the gas-phase dissociation FeO(OH)2⁻ → FeO(OH)⁻ + OH; ωB97M-V//ωB97X-D3(BJ) (remark: not checked against measurements; unsure, as CCSD(T) disagrees; the double hybrid and the other functionals disagree); fragmentation energy at 0 K 3.44 eV
gas-phase fragmentation of CClBrI⁺ to I⁺ and neutral CClBr; ωB97M-V//ωB97X-D3(BJ) (remark: not checked against measurements); fragmentation energy at 0 K 4.17 eV
gas-phase dissociation NiCl2(NCMe)⁻ (in loosely held pieces) → NiCl(NCMe) + Cl⁻, NCMe: acetonitrile; ωB97M-V//ωB97X-D3(BJ) (remark: not checked against measurements); fragmentation energy at 0 K 1.88 eV
gas-phase dissociation Si(OH)2(OEt)⁺ → Si(OH)(OEt)⁺ + OH; ωB97M-V//ωB97X-D3(BJ) (remark: not checked against measurements); fragmentation energy at 0 K 5.66 eV
dissociation of MnS2⁻ into MnS and S⁻ in the gas phase; ωB97M-V//ωB97X-D3(BJ) (remark: not checked against measurements; spin-contaminated); fragmentation energy at 0 K 3.88 eV
gas-phase dissociation EtOH⁺ → CH2OH + CH3⁺, parent molecule: ethanol; ωB97M-V//ωB97X-D3(BJ) (remark: not checked against measurements); fragmentation energy at 0 K 3.24 eV
the gas-phase dissociation CHF2O⁻ → HCOF + F⁻, parent molecule: difluoromethoxy radical; ωB97M-V//ωB97X-D3(BJ) (remark: not checked against measurements); fragmentation energy at 0 K 1.49 eV
the gas-phase dissociation VOF3⁺ → VF3 + O⁺; ωB97M-V//ωB97X-D3(BJ) (remark: not checked against measurements; unsure, as CCSD(T) disagrees); fragmentation energy at 0 K 5.96 eV
gas-phase dissociation BCl(OiPr)⁺ → B(OiPr) + Cl⁺; ωB97M-V//ωB97X-D3(BJ) (remark: not checked against measurements); fragmentation energy at 0 K 9.89 eV
dissociation of gaseous BCl2(NCO)⁻ into BCl2 and NCO⁻; ωB97M-V//ωB97X-D3(BJ) (remark: not checked against measurements); fragmentation energy at 0 K 2.70 eV
gas-phase dissociation WF5(NEtMe)⁺ → WF4(NEtMe)⁺ + F; ωB97M-V//ωB97X-D3(BJ) (remark: not checked against measurements; the ion is at best metastable); fragmentation energy at 0 K 3.13 eV
the gas-phase dissociation PI2⁻ → PI + I⁻; ωB97M-V//ωB97X-D3(BJ) (remark: not checked against measurements); fragmentation energy at 0 K 1.17 eV